Within HSE06, ordered Ga₂Se₁.₅S₀.₅Te in Cm is found to have a cell volume per atom of 28.5 Å3/atom.
ScHf₂P in Cmcm was studied in SevenNet-l3i5 (machine-learned potential), where its cell volume per atom equals 19.7 Å3/atom.
MoCr₅ in Cmmm was studied in r2SCAN, where its cell volume per atom equals 12.0 Å3/atom.
ordered Hf₀.₅Zr₀.₅NiCuAl in P-3m1 (2/2 superlattice) was studied in r2SCAN, where its cell volume per atom equals 14.7 Å3/atom.
Within r2SCAN, Ta2Pd5Ir5 in P2/c (2 + 2 superlattice) is found to have a cell volume per atom of 14.9 Å3/atom.
Within PET-MAD-S 1.6 (machine-learned potential), Cd2ScN in R-3m is found to have a cell volume per atom of 18.2 Å3/atom.
Ag₂AlFeCl₆I₂ in P1 (1/1 superlattice) was studied in MACE-MPA-0 (machine-learned potential) (remark: doubtful: it relaxed to a cell whose proportions differ from the given one's by over 8%), where its cell volume per atom equals 36.6 Å3/atom.
Within r2SCAN, WFe₃ in Cmcm is found to have a cell volume per atom of 12.5 Å3/atom.